Calculated properties

* RbLa2Ti2TaO10 in #99: an optimally tuned hybrid (PBE-based) tuned share of exact exchange at short range 26.3 %, spread of the Wannier function that it's tuned on 1.18 Å²
* Mg2CdZn2Se5 in #44: an optimally tuned hybrid (PBE-based) tuned share of exact exchange at short range 36.1 %, spread of the Wannier function that it's tuned on 2.65 Å²
* double perovskite Sr2AlTaO6 in #225: an optimally tuned hybrid (PBE-based) tuned share of exact exchange at short range 27.2 %, spread of the Wannier function that it's tuned on 1.18 Å²
* SrBi2O4 in #12: an optimally tuned hybrid (PBE-based) tuned share of exact exchange at short range 23.2 %, spread of the Wannier function that it's tuned on 1.28 Å²
* Cd2Sn2AsP3 in #5: an optimally tuned hybrid (PBE-based) tuned share of exact exchange at short range 20.0 %, spread of the Wannier function that it's tuned on 3.77 Å²
* chalcopyrite BeSnAs2 in I-42d: an optimally tuned hybrid (PBE-based) tuned share of exact exchange at short range 24.0 %, spread of the Wannier function that it's tuned on 6.95 Å²
* Cu2MgSiTe4 in I-42m: an optimally tuned hybrid (PBE-based) tuned share of exact exchange at short range 34.5 %, spread of the Wannier function that it's tuned on 3.05 Å²
* Zn4TeSe3 in P-43m: an optimally tuned hybrid (PBE-based) tuned share of exact exchange at short range 33.0 %, spread of the Wannier function that it's tuned on 2.97 Å²
* alpha-Sr2V2O7 in #2: an optimally tuned hybrid (PBE-based) tuned share of exact exchange at short range 23.3 %, spread of the Wannier function that it's tuned on 1.04 Å²
* AgBiP2Se6 in R-3: an optimally tuned hybrid (PBE-based) tuned share of exact exchange at short range 28.3 %, spread of the Wannier function that it's tuned on 2.49 Å²
* BiCuO2 in #11: an optimally tuned hybrid (PBE-based) tuned share of exact exchange at short range 24.5 %, spread of the Wannier function that it's tuned on 1.26 Å²
* ZnAl2GeN4 in #121: an optimally tuned hybrid (PBE-based) tuned share of exact exchange at short range 24.1 %, spread of the Wannier function that it's tuned on 1.62 Å²